Computed values

- β-Si3N4(0001) surface with 6.0 NH2 and 6.0 NH groups per nm², adsorbed product of the step N-Hf(NH2)(NEtMe)2* + NH3 → N-Hf(NH2)2(NEtMe)* + HNEtMe (earlier: Hf(NEtMe)4 binds at N-H and loses NEtMe as HNEtMe, then NH3 replaces the grafted group's NEtMe with NH2, releasing HNEtMe), coverage 0.67 per nm²: r2SCAN on r2SCAN+rVV10 geometries (remark: the product may have lower forms) ΔE_vac relative to the adsorbate-free surface 0.45 eV
- amorphous SiO2 with 4.1 OH groups/nm², intact adsorbed SiMe3(NMe2), coverage 0.69 per nm²: r2SCAN on r2SCAN+rVV10 geometries (remark: one small patch, and a learned potential made the glass; the surface is metastable, as it has a lower form) ΔE_vac relative to the adsorbate-free surface -0.49 eV